Simulation summary

formula & symmetry & functional & E$_{form}$ [eV atom⁻¹] \\
\hline
Pd$_{2}$BaP$_{4}$ & I4/mmm, #139 & MACE-MPA-0 (machine-learned potential) & -0.7 \\
BiBaAsO$_{6}$ & P312, #149 & r2SCAN+D3(BJ)-ATM & -1.7 \\
AlAgSiO$_{4}$ & I$\bar{4}$, #82 & r2SCAN+rVV10 & -2.5 \\
Sn$_{3}$HfS$_{5}$Se$_{3}$ & R3m, #160 & DFT-r2SCAN & -0.7 \\